rhombohedral Sr2CaIn4O9 (strontium calcium indium oxide) (space group R32) | SevenNet-0+D3(BJ) (machine-learned potential) (remark: doubtful: the cell and its end members may not have kept one structure) | enthalpy of mixing ΔH_mix from the R32 end members Sr3In4O9 and Ca3In4O9: 7.455 meV/atom